Simulation summary

Hf4GaGeC2 (space group P-6m2), Zr substituting for Hf (site 2 of 2), 1 in 16
functional: DFT-PBEsol
ΔE_sub: 0.01 eV

La3TiBi5 (space group P63/mcm), K substituting for La, 1 in 12
functional: DFT (r2SCAN)
ΔE_sub: 1.94 eV

CaRh2GaGe (space group I4mm), Zn substituting for Ga, 1 in 5
functional: DFT (r2SCAN)
ΔE_sub: 0.85 eV

wolframite-type MoMgO₄ (space group P2/c), Fe substitutional on Mo (Fe_Mo), on 1 of 4 sublattice sites
functional: DFT-PBEsol
ΔE_sub: 5.80 eV

fluorite-type NiSi₂, Mn substitutional on Si (Mn_Si), on 1 of 16 sublattice sites
functional: PET-OMat-S (machine-learned potential)
ΔE_sub: 0.04 eV

rhombohedral Zn₂PdBa (space group R3m), Ga substitutional on Zn (Ga_Zn) (site 2 of 2), on 1 of 16 sublattice sites
functional: r2SCAN+SOC
ΔE_sub: -0.28 eV

orthorhombic La₄Mg₃ (space group Cmmm), Sn substitutional on Mg (Sn_Mg), on 1 of 12 sublattice sites
functional: DFT (r2SCAN)
ΔE_sub: -1.80 eV

monoclinic Pd₃Te₄ (space group C2/m), Br substitutional on Te (Br_Te) (4-fold site), on 1 of 16 sublattice sites
functional: DFT-PBEsol
ΔE_sub: 0.12 eV

monoclinic ordered Cd₀.₆Hg₀.₄Te (space group Cm), As substitutional on Te (As_Te) (site 2 of 5), on 1 of 15 sublattice sites
functional: hybrid DFT (HSE06)
remark: doubtful: it includes the strain energy of another functional's geometry
ΔE_sub: 1.72 eV

monoclinic NiSr₂PoO₆ (space group C2/m), Se substitutional on O (Se_O) (5-fold site), on 1 of 18 sublattice sites
functional: hybrid DFT (HSE06)
ΔE_sub: 3.03 eV

Mo6BiSe8 (space group R-3), Br substituting for Se (4-fold site), 1 in 16
functional: DFT (r2SCAN)
remark: doubtful: the cells may differ in a second way, such as a distortion that only some of them made, so their differences needn't come from the stated change
ΔE_sub: -0.07 eV

rhombohedral FeBiO₃, Li substitutional on Bi (Li_Bi), on 1 of 8 sublattice sites
functional: r2SCAN+rVV10
ΔE_sub: 0.41 eV

Ti5Ni4P4 (space group P-1), Co substituting for Ni, 1 in 8
functional: r2SCAN+rVV10
ΔE_sub: 0.35 eV

tetragonal In₂ZnY (space group P4/mmm), Sc substitutional on Y (Sc_Y), on 1 of 8 sublattice sites
functional: DFT (LDA)
remark: doubtful: it includes the strain energy of another functional's geometry
ΔE_sub: 0.28 eV

tetragonal Ag₂Pd₉Nb (space group P4/mmm), Pt substitutional on Pd (Pt_Pd) (site 1 of 4), on 1 of 18 sublattice sites
functional: DFT-PBEsol
ΔE_sub: -0.32 eV

Tl4SiS4 (space group Cc), Cd substituting for Tl (site 1 of 4), 1 in 16
functional: r2SCAN+rVV10
remark: doubtful: it includes the strain energy of another functional's geometry
ΔE_sub: 0.99 eV

Cd5Hg3S4Se4 (space group R3m), As substituting for Se (site 2 of 4), 1 in 12
functional: r2SCAN+SOC
remark: doubtful: it includes the strain energy of another functional's geometry
ΔE_sub: 1.37 eV

trigonal AlB₃P₂As₂ (space group P3m1), Se substitutional on P (Se_P) (site 1 of 2), on 1 of 8 sublattice sites
functional: PET-OMat-S (machine-learned potential)
ΔE_sub: 1.72 eV

monoclinic Sn₃BaS₄ (space group Pm), In substitutional on Sn (In_Sn) (site 3 of 3), on 1 of 12 sublattice sites
functional: hybrid DFT (HSE06)
remark: doubtful: it includes the strain energy of another functional's geometry
ΔE_sub: 0.45 eV

Zn2TiO4 (space group P4322), Ag substituting for Zn (6-fold site), 1 in 8
functional: BEEF-vdW
remark: doubtful: it includes the strain energy of another functional's geometry
ΔE_sub: 3.46 eV

monoclinic Y₈Sb₃Te₄ (space group C2/m), P substitutional on Te (P_Te) (site 3 of 3), on 1 of 8 sublattice sites
functional: DFT (LDA)
remark: doubtful: it includes the strain energy of another functional's geometry
ΔE_sub: -0.77 eV

tetragonal Ni₂ZrSi₂ (space group I4/mmm), In substitutional on Ni (In_Ni), on 1 of 10 sublattice sites
functional: DFT (r2SCAN)
ΔE_sub: 2.84 eV

MgHfZn11 (space group P-1), Li substituting for Zn (site 5 of 7), 1 in 22
functional: PET-OMat-S (machine-learned potential)
ΔE_sub: -0.30 eV

rhombohedral Ga₄Ir₂RuSr (space group R3̄m), Au substitutional on Ru (Au_Ru), on 1 of 4 sublattice sites
functional: hybrid DFT (HSE06)
remark: doubtful: it includes the strain energy of another functional's geometry
ΔE_sub: 1.13 eV

monoclinic Cu₂Co₃ (space group Cm), Pt substitutional on Cu (Pt_Cu) (next to 10 Co and 2 Cu), on 1 of 12 sublattice sites
functional: DFT-PBEsol
ΔE_sub: -0.57 eV

trigonal Al₃Ga₂ScN₆ (space group P3m1), S substitutional on N (S_N) (site 4 of 6), on 1 of 18 sublattice sites
functional: r2SCAN+rVV10
ΔE_sub: 2.77 eV

MgLa2Zn3Ga4 (space group C222), Ge substituting for Ga (site 2 of 3), 1 in 12
functional: PET-MAD-S 1.6 (machine-learned potential)
ΔE_sub: 0.12 eV

orthorhombic InCuSSe (space group I2₁2₁2₁), Zn substitutional on Cu (Zn_Cu), on 1 of 8 sublattice sites
functional: PET-MAD-S 1.6+D3(BJ) (machine-learned potential)
ΔE_sub: -0.41 eV

orthorhombic ordered InP₀.₁₂₅As₀.₃₇₅Sb₀.₅ (space group Pmm2), Sn substitutional on In (Sn_In) (site 8 of 8), on 1 of 16 sublattice sites
functional: MACE-MPA-0 (machine-learned potential)
ΔE_sub: 0.52 eV

rock-salt TaC (space group Fm-3m), Zr substituting for Ta, 1 in 27
functional: DFT-PBEsol
ΔE_sub: -0.70 eV

TiNbCo6 (space group P-6m2), Sn substituting for Nb, 1 in 6
functional: DFT (r2SCAN)
ΔE_sub: 1.87 eV

cubic LuF₃ (space group Pm3̄m), S substitutional on F (S_F), on 1 of 24 sublattice sites
functional: SevenNet-l3i5 (machine-learned potential)
ΔE_sub: 6.19 eV